HSE gives Mg2ScCu3 (P4/mmm) a volume of 16 Å³/atom.

PET-MAD-S 1.6 (machine-learned potential) gives ZrRu2Si (Fm-3m) (at 6 GPa) a volume of 14 Å³/atom.